Formula & Case & Theory & Remark & Result \\
\hline
amorphous SiO2 with 4.1 OH per nm² & reaction [C4H9O3P]H* + Ru(EtCp)(dmpd) → [C4H9O3P]Ru(EtCp)* + Hdmpd (Ru(EtCp)(dmpd) = (2,4-dimethylpentadienyl)(ethylcyclopentadienyl)ruthenium) at a full inhibitor layer of butylphosphonic acid (bound by BuPO3H2 + OH* → PC4H10O3* + H2O; 3.4 per nm²), 1.45 nm² cell, gas at 10 Pa & transition-state theory on r²SCAN+rVV10 & not checked against measurements; a higher saddle may lie on the way; an unconfirmed saddle; one patch of a glass that a learned potential made; the product can fall back, so it assumes a further step that takes 1 s; the separated products may be too high; the slab has a lower form; with estimated vibrations & log10 of the net rate per site in s⁻¹ at 150 °C, ignoring competing reactions -11.3; log10 of the net rate per site in s⁻¹ at 250 °C, ignoring competing reactions -10.0; log10 of the net rate per site in s⁻¹ at 350 °C, ignoring competing reactions -9.4 \\
amorphous Si$_{3}$N$_{4}$ film surface with NH$_{2}$ and NH site densities of 4.3 and 4.3 nm⁻², respectively & reaction N-[C3H7Cl2Si]* + Ru(EtCp)2 → N-Ru(EtCp)* + [C3H7Cl2Si]EtCp (Ru(EtCp)2 = bis(ethylcyclopentadienyl)ruthenium) at a full inhibitor layer of trichloro(propyl)silane (bound by Si(nPr)Cl3 + H* → SiC3H7Cl2* + HCl; 2.6 per nm²), less one molecule per cell,, 1.16 nm² periodic slab, gas held at 10 Pa & transition-state theory on r²SCAN+rVV10 & not checked against measurements; a spectator ligand has slipped on or left its metal; from a constrained structure, not a true saddle; its edge-sharing tetrahedra may be unusually reactive; one patch of a glass that a learned potential made; the separated products may be too high; the slab has a lower form; with estimated vibrations & log10 of the net rate per site in s⁻¹ at 150 °C, ignoring competing reactions -37.6; log10 of the net rate per site in s⁻¹ at 250 °C, ignoring competing reactions -30.7; log10 of the net rate per site in s⁻¹ at 350 °C, ignoring competing reactions -26.0 \\
bare ruthenium(0001) & reaction Ru(tmm)(CO)3 → Ru(tmm)(CO)2* + CO* (Ru(tmm)(CO)3 = tricarbonyl(trimethylenemethane)ruthenium) at a full inhibitor layer of ethanol (bound by EtOH → C2H5O* + ½ H2; 5.7 per nm²), less one molecule per cell,, 1.57 nm² periodic slab, gas held at 10 Pa & transition-state theory on r²SCAN+rVV10 & not checked against measurements; from a constrained structure, not a true saddle; the inhibitors move aside, over an unknown barrier; the rate leaves out the wait in a deeper state, so may be far too fast; the top may be a constrained point on the way into the layer; with estimated vibrations & log10 of the net rate per site in s⁻¹ at 150 °C, ignoring competing reactions -4.5; log10 of the net rate per site in s⁻¹ at 250 °C, ignoring competing reactions -4.0; log10 of the net rate per site in s⁻¹ at 350 °C, ignoring competing reactions -3.6 \\
non-crystalline HfO$_{2}$ with 6.7 surface OH groups per square nanometer & reaction Ru(dmpd)2 → Ru(dmpd)* + dmpd* (Ru(dmpd)2 = bis(2,4-dimethylpentadienyl)ruthenium), 1.19 nm² periodic slab, gas held at 10 Pa & transition-state theory on HSE06-D3(BJ)//r²SCAN+rVV10 & r2SCAN+rVV10 missed its lab check on sticking probabilities; a lower path may exist; crowded by its periodic images; one patch of a glass that a learned potential made; other bonds change too; the product can fall back, so it assumes a further step that takes 1 s; the saddle may be that of another motion; with estimated vibrations & log10 of the net rate per site in s⁻¹ at 150 °C, ignoring competing reactions -30.3; log10 of the net rate per site in s⁻¹ at 250 °C, ignoring competing reactions -24.6; log10 of the net rate per site in s⁻¹ at 350 °C, ignoring competing reactions -21.6; log10 of the net rate per site in s⁻¹ at 450 °C, ignoring competing reactions -20.6 \\
non-crystalline Al$_{2}$O$_{3}$ with 7.2 surface OH groups per square nanometer & reaction O-H* + MoO2Cl2 → O-MoO2Cl* + HCl at a full inhibitor layer of isopropanol (bound by iPrOH + OH* → C3H7O* + H2O; 3.6 per nm²), 1.11 nm² periodic slab, gas held at 10 Pa & transition-state theory on HSE06-D3(BJ)//r²SCAN+rVV10 & not checked against measurements; one patch of a glass that a learned potential made; the slab has a lower form; with estimated vibrations & log10 of the net rate per site in s⁻¹ at 250 °C, ignoring competing reactions -1.9; log10 of the net rate per site in s⁻¹ at 400 °C, ignoring competing reactions -1.8; log10 of the net rate per site in s⁻¹ at 550 °C, ignoring competing reactions -1.7 \\